Computed values

wurtzite AlAs [P63mc], +3% biaxial strain in the (0001) plane by revPBE+D3(BJ) → lowest zone-center optical phonon frequency (negative if imaginary) 69.07 cm^-1
Sn$_{3}$GeSi$_{2}$N$_{8}$ [C2, No. 5] by PET-OMAD-S (machine-learned potential) → lowest zone-center optical phonon frequency (negative if imaginary) 79.77 cm^-1
ordered Mg$_{0.75}$Zn$_{0.25}$O [Pm-3m, No. 221], shear strain of +2.4% between the [001] and [110] directions by PBE → lowest zone-center optical phonon frequency (negative if imaginary) 176.5 cm^-1, mean clamped-ion dielectric constant 3.728
Ti$_{2}$ZrHfO$_{8}$ [P2, No. 3] by PBEsol → lowest zone-center optical phonon frequency (negative if imaginary) 108.3 cm^-1, mean clamped-ion dielectric constant 5.357, long-wavelength index of refraction (isotropic average) 2.315
Co$_{3}$Ni$_{2}$Ru [P3m1, No. 156] by MACE-MPA-0 (machine-learned potential) → lowest zone-center optical phonon frequency (negative if imaginary) 71.36 cm^-1
Ba$_{2}$PSbO$_{6}$ [Fm-3m, No. 225] by MACE-MPA-0 (machine-learned potential) → lowest zone-center optical phonon frequency (negative if imaginary) -191.4 cm^-1
tantalum(V) oxide [Cmmm, No. 65], uniaxially strained by +3% along [100], zero transverse strain by PBE → lowest zone-center optical phonon frequency (negative if imaginary) -88.60 cm^-1
Cd$_{5}$S$_{2}$Se$_{2}$Te [I-4m2, No. 119], -1.5% axial strain in the [001] direction by Stillinger-Weber (force field) → lowest zone-center optical phonon frequency (negative if imaginary) 53.74 cm^-1
tin(IV) oxide [P4$_{2}$/mnm, No. 136], constrained to the RuO$_{2}$ lattice by r2SCAN → lowest zone-center optical phonon frequency (negative if imaginary) -162.6 cm^-1
Al4Sb3As [P-43m] by PBEsol → lowest zone-center optical phonon frequency (negative if imaginary) 64.30 cm^-1
hcp Li [P63/mmc], +5.4% shear strain between [11-20] and [1-100] by PBE → lowest zone-center optical phonon frequency (negative if imaginary) 104.5 cm^-1
SnSSe, sheet, biaxial strain ε$_{∥}$ = +1.6% by PBEsol → lowest zone-center optical phonon frequency (negative if imaginary) 133.0 cm^-1